compound, symmetry, system, method, E_f [eV/atom]
Sc4ZrN4, Cm, -, DFT (r2SCAN), -1.91
Y6CN2, "C2/m, No. 12", -, r2SCAN+rVV10, -1.01
Ir-Bi compound IrBi3, "Im-3, No. 204", -, DFT (r2SCAN), -0.06
cesium mercury iodide (CsHgI3), "C2/m, No. 12", -, r2SCAN+rVV10, -0.93
BeZnSi2As4, I-4, -, DFT (r2SCAN), -0.28
CuAu-ordered Ga2SbAs, -, -, HSEsol, -0.30
hcp scandium, -, -, rev-vdW-DF2, 0.00
lithium manganese oxide (Li11Mn13O32), "C2/m, No. 12", -, r2SCAN+U, -2.03
NdOSe, "Cmce, No. 64", -, r2SCAN+rVV10, -2.79
magnesium zinc selenide (MgZn4Se5), "I-4, No. 82", -, DFT (r2SCAN), -0.97
cubic double perovskite strontium aluminum niobate, -, non-spin-polarized, DFT (r2SCAN), -3.29
scandium tin antimonide (Sc2SnSb), "R-3m, No. 166", -, DFT (r2SCAN), -0.79